amorphous GeO2, reaction Ge-O + NH3 → Ge-NH2 + H-O of one molecule with one Ge-O bond, at one 1.76 Å bond picked as typical, with the attacked Ge bonded to O at 1.74, O at 1.75, O at 1.76 and O at 1.77 Å, and the leaving O to 2 Ge at an angle of 126° to the bond, at the transition state
functional: r²SCAN+rVV10
remark: a learned potential made the glass; other bonds change too; the highest of 2 saddles; the attacked bond doesn't fully break; a higher saddle may lie on the way
Ge–O distance for the scissile bond (attacked to departing atom): 1.80 Å
Ge···N separation of the attacked centre and the guest molecule's N: 3.57 Å
r(N_mol···H_transferred): 2.54 Å
d(O_leaving–H_transferred): 0.99 Å